DFT (PBEsol) gives AuCuGa2Te2Se2 (C2) a V/N of 25.4 A^3/atom.